Within PBEsol, HfMoSi [#216] (at the lattice parameters of HfCoSi) is found to have a mean Fermi velocity of 2.738 10⁵ m/s.

Within GFN1-xTB (tight binding), InGa₂N₃ [#186] (+1% uniaxial deformation along [112̄0]) is found to have a volume of 14.3 Å³/atom.

Within LAK, GeSb₂S₂Te₂ [#160] is found to have a computed smallest direct gap of 0.278 eV.

Within WC, Pb₅HgSe₅Te [#156] (remark: doubtful: it includes the strain energy of another functional's geometry) is found to have a formation energy of -0.31 eV/atom.